Calculated properties

optB86b-vdW on r2SCAN geometries run on ZrB2 in P6/mmm, interstitial Ge (remark: not checked against measurements; may not be converged with the cell's size; it pushes an atom of B off its site) finished: solution energy of Ge relative to bulk Ge = 8.42 eV
PBEsol on r2SCAN geometries run on Ti2CN in I4_1/amd, Ni incorporated on the N sublattice, atomically ordered alloy (remark: not checked against measurements) finished: E_sol(Ni) vs. bulk Ni and N2 = 5.43 eV
PBEsol on r2SCAN geometries run on iridium monosilicide in Pnma, Au interstitial (remark: not checked against measurements; it pushes an atom of Ir off its site) finished: solution energy of Au relative to bulk Au = 2.76 eV
r²SCAN run on OsAl in Pm-3m, Ir incorporated on the Os sublattice, chemical potentials bounded by the elemental phases or spontaneous vacancy formation, competing compounds not considered (remark: not checked against measurements) finished: Ir impurity formation energy in the Os-rich limit, referenced to bulk Ir = -1.34 eV, Ir impurity formation energy in the Al-rich limit, referenced to bulk Ir = -2.22 eV
RPBE on r2SCAN geometries run on gold dialuminide in Fm-3m, Nb incorporated on the Al sublattice, chemical potentials bounded by the elemental phases or spontaneous vacancy formation, competing compounds not considered (remark: not checked against measurements) finished: Nb impurity formation energy in the Au-rich limit, referenced to bulk Nb = 1.09 eV, Nb impurity formation energy in the Al-rich limit, referenced to bulk Nb = 1.72 eV
optB86b-vdW on r2SCAN geometries run on dinickel silicide in Pnma, W interstitial (remark: not checked against measurements; it pushes an atom of Ni off its site) finished: solution energy of W relative to bulk W = 4.11 eV
r²SCAN run on ZrN in Fm-3m, P trapped at a vacancy of Zr, P next to 1 N, including the vacancy's formation, P taken from PH3 with release of H2, removed Zr referred to the pure element (remark: not checked against measurements) finished: solution energy without ZPE correction = 5.63 eV, E_sol (with ZPE) = 5.45 eV
optB86b-vdW on r2SCAN geometries run on niobium disilicide in P6_222, Hf incorporated on the Nb sublattice, chemical potentials bounded by the elemental phases or spontaneous vacancy formation, competing compounds not considered (remark: not checked against measurements) finished: Hf impurity formation energy in the Nb-rich limit, referenced to bulk Hf = 0.12 eV, Hf impurity formation energy in the Si-rich limit, referenced to bulk Hf = -1.47 eV
r²SCAN run on tantalum(IV) carbide in Fm-3m, Fe incorporated on the Ta sublattice (remark: not checked against measurements) finished: solution energy of Fe relative to bulk Fe and bulk Ta = 2.81 eV
optB86b-vdW on r2SCAN geometries run on NbC in Fm-3m, Sn on Nb's site, rich limits set by the pure elements or spontaneous vacancies, ignoring other compounds (remark: not checked against measurements) finished: Sn impurity formation energy in the Nb-rich limit, referenced to bulk Sn = 4.29 eV, Sn impurity formation energy in the C-rich limit, referenced to bulk Sn = 4.17 eV
r2SCAN+rVV10 on rescaled r2SCAN geometries run on niobium(III) nitride in P-6m2, V_N–C complex, C adjacent to 6 Nb and 2 N, E_f(vacancy) included, reference states: C(diamond) for the solute, pure N for the removed atom (remark: not checked against measurements) finished: solution energy without ZPE correction = 1.93 eV
PBE0-D3(BJ) on r2SCAN+rVV10 geometries run on a-Ga2O3, one N2 molecule, most favorable site in one cell, center to nearest glass atom 2.56 Å before insertion, shortest contact after insertion 2.57 Å for N–O (remark: not checked against measurements; a learned potential made the glass) finished: incorporation energy E_inc (free-gas reference, negative means bound) = 0.25 eV
RPBE on r2SCAN geometries run on titanium carbosilicide in P6_3/mmc, Zn incorporated on the Ti sublattice, energetically preferred site among the inequivalent ones (remark: not checked against measurements) finished: solution energy of Zn relative to bulk Zn and bulk Ti = 3.62 eV
RPBE on r2SCAN geometries run on Ta4N3 in I4/mmm, Pt incorporated on the Ta sublattice, rocksalt superstructure with ordered vacancies, minimum over the inequivalent sites (remark: not checked against measurements) finished: solution energy of Pt relative to bulk Pt and bulk Ta = 1.99 eV
r²SCAN run on MoSi2 in I4/mmm, V on Si's site (remark: not checked against measurements; may not be converged with the cell's size) finished: solution energy of V relative to bulk V and bulk Si = 1.84 eV
r2SCAN+rVV10 run on amorphous ZrO2, one triplet O2 molecule, at one cell's lowest site, centred 2.26 Å from the nearest atom of the undisturbed glass, closest contact O to O 2.31 Å (remark: not checked against measurements; a learned potential made the glass; the search can miss sites where the gas takes an electron or reacts) finished: incorporation energy E_inc (free-gas reference, negative means bound) = 0.59 eV, ZPE correction to the solution energy = 0.06 eV
PBEsol on r2SCAN geometries run on nickel monosilicide in Pnma, Nb incorporated on the Si sublattice (remark: not checked against measurements) finished: solution energy of Nb relative to bulk Nb and bulk Si = 2.02 eV
PBEsol on r2SCAN geometries run on molybdenum monocarbide in P-6m2, Mn incorporated on the Mo sublattice, chemical potentials bounded by the elemental phases or spontaneous vacancy formation, competing compounds not considered (remark: not checked against measurements) finished: Mn impurity formation energy in the Mo-rich limit, referenced to bulk Mn = 0.93 eV, Mn impurity formation energy in the C-rich limit, referenced to bulk Mn = 0.48 eV
RPBE on r2SCAN geometries run on trimolybdenum silicide in Pm-3n, Zr incorporated on the Si sublattice (remark: not checked against measurements) finished: solution energy of Zr relative to bulk Zr and bulk Si = 2.48 eV
PBEsol on rescaled r2SCAN geometries run on titanium monoaluminide in P4/mmm, V_Ti–He complex, He in a Ti vacancy surrounded by 4 Ti and 8 Al, vacancy creation included, He supplied as gas, removed Ti to pure Ti (remark: not checked against measurements; run without spin, though r2SCAN would give the crystal moments) finished: solution energy without ZPE correction = 3.00 eV, solution energy including r2SCAN zero-point energy = 3.07 eV
PBEsol on r2SCAN geometries run on scandium trialuminide in Pm-3m, Zr incorporated on the Sc sublattice, chemical potentials bounded by the elemental phases or spontaneous vacancy formation, competing compounds not considered (remark: not checked against measurements) finished: Zr impurity formation energy in the Al-rich limit, referenced to bulk Zr = -2.00 eV, Zr impurity formation energy in the Sc-rich limit, referenced to bulk Zr = -0.11 eV
PBEsol on r2SCAN geometries run on tantalum(III) nitride in P-62m, Au incorporated on the Ta sublattice, lowest-energy inequivalent site, rich limits bounded by the elemental phases or spontaneous vacancy formation, competing compounds not considered (remark: not checked against measurements; may not be converged with the cell's size) finished: Au impurity formation energy in the Ta-rich limit, referenced to bulk Au = 4.95 eV, Au impurity formation energy in the N-rich limit, referenced to bulk Au = 2.26 eV
r²SCAN run on Zn atom dissolved interstitially in amorphous Cu50Ta50, relaxed from the largest voids, site-averaged (remark: not checked against measurements; a learned potential made the glass) finished: solution energy referenced to bulk Zn = 0.29 eV, E_sol at the TS of the minimum-barrier hop (vs. bulk Zn) = 1.17 eV
r²SCAN run on Nb4N3 in I4/mmm, O interstitial, most stable, O-for-N kick-out, O surrounded by 6 Nb, host N relaxed off lattice sites, reservoir O2(g) (remark: not checked against measurements; the lowest interstitial has a host atom off its site, which may take a high barrier to reach; in the undisturbed crystal it would dissolve less, bind to vacancies more strongly and perhaps move faster) finished: solution energy without ZPE correction = -2.65 eV, E_sol (with ZPE) = -2.63 eV